{"compound": "BaO-terminated BaTiO3(001)–CuZn(110) interface", "method": "r²SCAN+rVV10", "remark": "this method failed a lab check: a work of adhesion's change between two substrates", "W_sep [J/m2]": 0.660, "W_ad (capped at 2γ_metal) [J/m2]": 0.658, "contact angle [deg]": 126}
{"compound": "Cs2S3(110) deposited on GaAs(111)A, fit 3", "method": "r²SCAN+rVV10", "W_sep [J/m2]": 0.450, "minimum interfacial distance [Å]": 2.41, "interface dipole potential [eV]": -1.49}
{"compound": "CaF2(110) deposited on YNiBi(110)", "method": "r²SCAN+rVV10", "W_sep [J/m2]": 0.840, "minimum interfacial distance [Å]": 2.22, "interface dipole potential [eV]": -1.78}
{"compound": "ε-TaN-structured TaN(11−20)–TiN(001) interface", "method": "r²SCAN+rVV10", "W_sep [J/m2]": 1.43, "W_ad (capped at 2γ_metal) [J/m2]": 1.43, "contact angle [deg]": 101, "interfacial distance [Å]": 2.24}